First-principles data

With r2SCAN+rVV10 shifted to the HSE06 gap, we obtain for Cs2ZnZrS4 [Fddd] a refractive index at long wavelengths of 2.02, an electronic permittivity of 4.09, a refractive index at 589 nm of 2.10, a birefringence at long wavelengths of 0.121, a birefringence at 589 nm of 0.142 and a Abbe number of 18. Calculations on triclinic C20H18F4N2NiO6 [#2] with r2SCAN+rVV10 shifted to the HSE06 gap yield a refractive index at long wavelengths of 1.66, an electronic permittivity of 2.75, a refractive index at 589 nm of 1.68, a birefringence at long wavelengths of 0.234, a birefringence at 589 nm of 0.255 and a Abbe number of 34. With r2SCAN shifted to the HSE06 gap + spin-orbit coupling, we obtain for Rb3PbSn2Cl9 [P-3m1] a refractive index at long wavelengths of 2.14, an electronic permittivity of 4.58, a refractive index at 589 nm of 2.47, a birefringence at long wavelengths of 0.019, a birefringence at 589 nm of 0.076 and an onset of direct absorption at 1 per μm of 1.17 eV. With r2SCAN+rVV10 shifted to the HSE06 gap, we obtain for rhombohedral RbTlGa2Cl8 [#148] a refractive index at long wavelengths of 1.73, an electronic permittivity of 2.98, a refractive index at 589 nm of 1.75, a birefringence at long wavelengths of 0.017, a birefringence at 589 nm of 0.018 and a Abbe number of 39. Calculations on KTlSiS3 [C2/m] with r2SCAN+rVV10 shifted to the HSE06 gap yield a refractive index at long wavelengths of 2.23, an electronic permittivity of 4.98, a refractive index at 589 nm of 2.35, a birefringence at long wavelengths of 0.150, a birefringence at 589 nm of 0.188 and a Abbe number of 13. With r2SCAN shifted to the HSE06 gap, we obtain for hexagonal PuF3 [#194] a refractive index at long wavelengths of 1.69, an electronic permittivity of 2.84, a refractive index at 589 nm of 1.70, a birefringence at long wavelengths of 0.022, a birefringence at 589 nm of 0.023 and a Abbe number of 58. Experimentally, PuF3 (P-3c1) has a refractive index of 1.684 (at 589 nm, in the basal plane). Calculations on triclinic C4H9N9O5 [#2] with r2SCAN+rVV10 shifted to the HSE06 gap yield a refractive index at long wavelengths of 1.81, an electronic permittivity of 3.28, a refractive index at 589 nm of 1.91, a birefringence at long wavelengths of 0.407, a birefringence at 589 nm of 0.556 and an onset of direct absorption at 1 per μm of 2.67 eV. Calculations on CaSiN2 [Pna21] with r2SCAN shifted to the HSE06 gap yield a refractive index at long wavelengths of 2.06, an electronic permittivity of 4.23, a refractive index at 589 nm of 2.10, a birefringence at long wavelengths of 0.020, a birefringence at 589 nm of 0.023 and a Abbe number of 33. With r2SCAN+rVV10 shifted to the HSE06 gap, we obtain for trigonal ordered RbGdTe0.5S1.5 [#156] a refractive index at long wavelengths of 2.32, an electronic permittivity of 5.38, a refractive index at 589 nm of 2.56, a birefringence at long wavelengths of 0.133, a birefringence at 589 nm of 0.288 and an onset of direct absorption at 1 per μm of 2.44 eV. With r2SCAN shifted to the HSE06 gap + spin-orbit coupling, we obtain for orthorhombic Cs2NaBi [#63] a refractive index at long wavelengths of 2.99, an electronic permittivity of 8.96, a refractive index at 589 nm of 2.55, a birefringence at long wavelengths of 0.269, a birefringence at 589 nm of 0.174 and an onset of direct absorption at 1 per μm of 0.55 eV. With r2SCAN shifted to the HSE06 gap + spin-orbit coupling, we obtain for Fr2RbIrF6 [Fm-3m] a refractive index at long wavelengths of 1.59, an electronic permittivity of 2.54, a refractive index at 589 nm of 1.61, a Abbe number of 73, an onset of direct absorption at 1 per μm of 6.98 eV and a calculated onset above band gap of 2.78 eV. Calculations on rhombohedral AgCd2IO6 [#146] with r2SCAN shifted to the HSE06 gap yield a refractive index at long wavelengths of 2.10, an electronic permittivity of 4.39, a refractive index at 589 nm of 2.20, a birefringence at long wavelengths of 0.028, a birefringence at 589 nm of 0.001 and an onset of direct absorption at 1 per μm of 1.76 eV. With r2SCAN shifted to the HSE06 gap, we obtain for hexagonal CsV3O6(SeO3)2 [#173] a refractive index at long wavelengths of 2.09, an electronic permittivity of 4.38, a refractive index at 589 nm of 2.17, a birefringence at long wavelengths of 0.275, a birefringence at 589 nm of 0.308 and a Abbe number of 19. With r2SCAN+rVV10 shifted to the HSE06 gap, we obtain for triclinic C3H14N2O11S2U [#2] a refractive index at long wavelengths of 1.65, an electronic permittivity of 2.74, a refractive index at 589 nm of 1.67, a birefringence at long wavelengths of 0.065, a birefringence at 589 nm of 0.063 and a Abbe number of 46. Calculations on NaLiCdF4 [Imma] with r2SCAN shifted to the HSE06 gap yield a refractive index at long wavelengths of 1.43, an electronic permittivity of 2.04, a refractive index at 589 nm of 1.44, a birefringence at long wavelengths of 0.013, a birefringence at 589 nm of 0.014 and a Abbe number of 75. Calculations on monoclinic Na2Mn2Si2O7 [#14] with r2SCAN+U shifted to the HSE06 gap yield a refractive index at long wavelengths of 1.63, an electronic permittivity of 2.66, a refractive index at 589 nm of 1.65, a birefringence at long wavelengths of 0.006, a birefringence at 589 nm of 0.007 and a Abbe number of 50.